Calculated properties

compound; system; functional; expectation value of S² at a separation of 0.25 Å; expectation value of S² at a separation of 0.3 Å; expectation value of S² at a separation of 0.35 Å; expectation value of S² at a separation of 0.4 Å; expectation value of S² at a separation of 0.45 Å; expectation value of S² at a separation of 0.5 Å
an isolated pair of neutral P and Pt atoms; lowest electronic state found, spin-unrestricted; scalar-relativistic r2SCAN; 0.76; 0.75; 0.76; 0.76; 0.76; 0.76